Computed values

## β-Si₃N₄(0001) terminated with 6.0 NH₂ and 6.0 NH groups per nm², reaction N-H* + N-Hf(NMe2)3* → (N)2Hf(NMe2)2* + HNMe2 (later ligand exchange; following N-H* + Hf(NMe2)4 → N-Hf(NMe2)3* + HNMe2; the grafted Hf is bonded to one NH and one NH2 of the surface), surface supercell of 1.50 nm²
transition-state theory on rev-vdW-DF2//r2SCAN+rVV10 results
remark: r2SCAN+rVV10 missed its lab check on barriers; the products lie above the transition state
log10 of the rate constant of crossing the barrier in s⁻¹ (100 °C): 5.2
log10 of the rate constant of crossing the barrier in s⁻¹ (200 °C): 6.8
log10 of the rate constant of crossing the barrier in s⁻¹ (300 °C): 7.8
log10 of the rate constant of crossing the barrier in s⁻¹ (400 °C): 8.5

## amorphous SiO₂ surface bearing 4.1 OH groups per nm², reaction O-H* + (O)2BCl* → (O)3B* + HCl (later ligand exchange; following O-H* + BCl3 → O-BCl2* + HCl and then O-H* + O-BCl2* → (O)2BCl* + HCl; the grafted B is bonded to two O of the surface), surface supercell of 1.45 nm²
transition-state theory on r2SCAN+rVV10 results
remark: this method missed its lab check on barriers; may be largely strain; one patch of a glass that a learned potential made
log10 of the rate constant of crossing the barrier in s⁻¹ (from the start of the path, 100 °C): -11.1
log10 of the rate constant of crossing the barrier in s⁻¹ (from the start of the path, 200 °C): -6.2
log10 of the rate constant of crossing the barrier in s⁻¹ (from the start of the path, 300 °C): -3.0
log10 of the rate constant of crossing the barrier in s⁻¹ (from the start of the path, 400 °C): -0.7

## hydroxylated monoclinic ZrO₂(1̄11) surface with a bridging OH density of 4.5 nm⁻², reaction O-Zr(C5H5)(NMe2)2* → O-Zr(C5H5)(NMeCH2)* + HNMe2 (hydrogen transfer between ligands; following O-H* + ZrCp(NMe2)3 → O-Zr(C5H5)(NMe2)2* + HNMe2; the grafted Zr is bonded to two O of the surface), surface supercell of 1.33 nm²
transition-state theory on HSE06-D3(BJ)//r2SCAN+rVV10 results
remark: not checked against measurements; the products lie above the transition state
log10 of the rate constant of crossing the barrier in s⁻¹ (100 °C): -14.1
log10 of the rate constant of crossing the barrier in s⁻¹ (200 °C): -8.4
log10 of the rate constant of crossing the barrier in s⁻¹ (300 °C): -4.6
log10 of the rate constant of crossing the barrier in s⁻¹ (400 °C): -2.0

## GaAs(110), with one OH on each top Ga and one H on each top As, etch step *Ga + *OH + HI(g) → *Ga-I + H2O(g) (HI turning OH into H2O), cell area 1.35 nm²
transition-state theory on ωB97M-V//r2SCAN+rVV10 results
remark: not checked against measurements; a higher saddle may lie on the way; the saddle covers only a later part of the step; the surface is metastable, as it has a lower form
log10 of the rate constant of crossing the barrier in s⁻¹ (from the start of the path, 25 °C): 11.4
log10 of the rate constant of crossing the barrier in s⁻¹ (from the start of the path, 250 °C): 11.7
log10 of the rate constant of crossing the barrier in s⁻¹ (from the start of the path, 600 °C): 11.9

## Si(111), with one H on each top Si atom, etch step (*Si)GeHF2 → *SiF + GeHF(g) (GeHF leaving), 1.15 nm² cell
transition-state theory on r2SCAN+rVV10 results
remark: this method missed its lab check on barriers
log10 of the rate constant of crossing the barrier in s⁻¹ (25 °C): -8.7
log10 of the rate constant of crossing the barrier in s⁻¹ (250 °C): 0.6
log10 of the rate constant of crossing the barrier in s⁻¹ (600 °C): 5.6

## Si0.5Ge0.5(100)-(2×1), with one Cl on each dimer atom, etch step (*Ge)GeCl3 + Cl(g) → *Ge• + GeCl4(g) (Cl• breaking the last Ge-Ge back bond; once the site has reacted with 2 Cl2), at a site where one Ge atom starts bonded to Cl at 2.17, Cl at 2.17, Cl at 2.18, Ge at 2.57 Å, 1.22 nm² cell
transition-state theory on rev-vdW-DF2//r2SCAN+rVV10 results
remark: r2SCAN+rVV10 missed its lab check on barriers; a lower path may exist; includes the strain of a crowded layer; one random arrangement of the alloy; semilocal DFT tends to lower or remove radicals' barriers
log10 of the rate constant of crossing the barrier in s⁻¹ (from the adsorbed state, 25 °C): 8.2
log10 of the rate constant of crossing the barrier in s⁻¹ (from the adsorbed state, 250 °C): 10.0
log10 of the rate constant of crossing the barrier in s⁻¹ (from the adsorbed state, 600 °C): 10.9

## unpassivated Ru(0001) surface, reaction MoCl5 → MoCl4* + Cl* (dissociative adsorption), surface supercell of 1.01 nm²
transition-state theory on r2SCAN+rVV10 results
remark: this method missed its lab check on barriers
log10 of the rate constant of crossing the barrier in s⁻¹ (from the adsorbed state, 100 °C): 11.0
log10 of the rate constant of crossing the barrier in s⁻¹ (from the adsorbed state, 200 °C): 11.4
log10 of the rate constant of crossing the barrier in s⁻¹ (from the adsorbed state, 300 °C): 11.7
log10 of the rate constant of crossing the barrier in s⁻¹ (from the adsorbed state, 400 °C): 11.9

## otherwise clean silicon(001)-2×1 with one carbon atom in the nearest like top site not bonded to the site, reaction H* + H* → H2(g) (recombinative desorption) at the two atoms of one dimer (Si-H and Si-H), surface supercell of 2.36 nm²
transition-state theory on r2SCAN+rVV10 results
remark: this method missed its lab check on barriers
log10 of the rate constant of crossing the barrier in s⁻¹ (400 °C): -4.5
log10 of the rate constant of crossing the barrier in s⁻¹ (600 °C): -0.3
log10 of the rate constant of crossing the barrier in s⁻¹ (800 °C): 2.3
log10 of the rate constant of crossing the barrier in s⁻¹ (1000 °C): 4.0

## hydroxyl-covered α-Al₂O₃(0001) surface bearing 15.3 bridging OH groups nm⁻², reaction O-H* + SiH2(NHtBu)2 → O-SiH2(NHtBu)* + tBuNH2 (first ligand exchange), surface supercell of 1.37 nm²
transition-state theory on HSE06-D3(BJ)//r2SCAN+rVV10 results
remark: r2SCAN+rVV10 missed its lab check on barriers; a higher saddle may lie on the way
log10 of the rate constant of crossing the barrier in s⁻¹ (from the adsorbed state, 100 °C): 0.2
log10 of the rate constant of crossing the barrier in s⁻¹ (from the adsorbed state, 200 °C): 2.8
log10 of the rate constant of crossing the barrier in s⁻¹ (from the adsorbed state, 300 °C): 4.4
log10 of the rate constant of crossing the barrier in s⁻¹ (from the adsorbed state, 400 °C): 5.5

## bare Si(001)-2×1 surface with one As atom buried just below the reaction site, reaction SiH2Cl2(g) → SiHCl2* + H* (dissociative adsorption) at the two atoms of one dimer (bare Si and bare Si), surface supercell of 2.36 nm²
transition-state theory on r2SCAN+rVV10 results
remark: this method missed its lab check on barriers
log10 of the rate constant of crossing the barrier in s⁻¹ (from the adsorbed state, 800 °C): 10.9
log10 of the rate constant of crossing the barrier in s⁻¹ (from the adsorbed state, 1000 °C): 11.1

## hydroxylated monoclinic HfO2(001), with 7.6 bridging OH per nm², reaction O-H* + AlMe2(OiPr) → O-AlMe(OiPr)* + CH4 (first ligand exchange), 1.06 nm² cell
transition-state theory on rev-vdW-DF2//r2SCAN+rVV10 results
remark: r2SCAN+rVV10 missed its lab check on barriers
log10 of the rate constant of crossing the barrier in s⁻¹ (from the adsorbed state, 100 °C): 5.4
log10 of the rate constant of crossing the barrier in s⁻¹ (from the adsorbed state, 200 °C): 7.1
log10 of the rate constant of crossing the barrier in s⁻¹ (from the adsorbed state, 300 °C): 8.2
log10 of the rate constant of crossing the barrier in s⁻¹ (from the adsorbed state, 400 °C): 9.0

## adsorbate-free AlN(101̄0), reaction Be (adatom) + Al (top layer) → Be (top layer) + Al (adatom) (an adatom's exchange into the top layer), surface supercell of 1.23 nm²
transition-state theory on RPBE//r2SCAN+rVV10 results
remark: not checked against measurements
log10 of the rate constant of crossing the barrier in s⁻¹ (1100 °C): 9.4
log10 of the rate constant of crossing the barrier in s⁻¹ (1350 °C): 10.0
log10 of the rate constant of crossing the barrier in s⁻¹ (1600 °C): 10.4

## otherwise H-covered Si0.75Ge0.25(001)-2×1, strained to the lattice of Si (−1.0%), reaction SiH2Cl2(g) → SiH2Cl* + Cl* (dissociative adsorption) at the two atoms of one dimer (bare Ge and bare Ge), 2.36 nm² cell
transition-state theory on rev-vdW-DF2//r2SCAN+rVV10 results
remark: r2SCAN+rVV10 missed its lab check on barriers; one random arrangement of the alloy
log10 of the rate constant of crossing the barrier in s⁻¹ (from the adsorbed state, 800 °C): 9.8
log10 of the rate constant of crossing the barrier in s⁻¹ (from the adsorbed state, 1000 °C): 10.2

## clean Si(001)-2×1, with one Sn atom in the nearest like top site that isn't bonded to the site, reaction SiH3CH3(g) → SiH2CH3* + H* (dissociative adsorption) at the two atoms of one dimer (bare Si and bare Si), 2.36 nm² cell
transition-state theory on rev-vdW-DF2//r2SCAN+rVV10 results
remark: r2SCAN+rVV10 missed its lab check on barriers
log10 of the rate constant of crossing the barrier in s⁻¹ (from the adsorbed state, 800 °C): 10.2
log10 of the rate constant of crossing the barrier in s⁻¹ (from the adsorbed state, 1000 °C): 10.5

## clean Si(001)-(2×1) surface with As as the topmost atomic layer, reaction Al (adatom) + As (top layer) → Al (top layer) + As (adatom) (an adatom's exchange into the top layer), surface supercell of 2.36 nm²
transition-state theory on rev-vdW-DF2//r2SCAN+rVV10 results
remark: not checked against measurements; a lower path may exist
log10 of the rate constant of crossing the barrier in s⁻¹ (400 °C): 2.4
log10 of the rate constant of crossing the barrier in s⁻¹ (600 °C): 4.7
log10 of the rate constant of crossing the barrier in s⁻¹ (800 °C): 6.1
log10 of the rate constant of crossing the barrier in s⁻¹ (1000 °C): 7.1

## amorphous InGaZnO4 with 6.9 OH per nm², reaction O-ZnEt* + H2O → O-Zn(OH)* + C2H6 (co-reactant's ligand exchange; following O-H* + ZnEt2 → O-ZnEt* + C2H6; the grafted Zn is bonded to two O of the surface), 1.16 nm² cell
transition-state theory on rev-vdW-DF2//r2SCAN+rVV10 results
remark: r2SCAN+rVV10 missed its lab check on barriers; one patch of a glass that a learned potential made; the barrier may be largely the molecule's release from another site
log10 of the rate constant of crossing the barrier in s⁻¹ (from the adsorbed state, 300 °C): 0.4
log10 of the rate constant of crossing the barrier in s⁻¹ (from the adsorbed state, 400 °C): 2.1